DFT results

Mg2CoO4 [P4122] by r²SCAN+U, with HSE06's ε∞ → maximum phonon frequency ω_max at Γ (with NAC) 747 cm⁻¹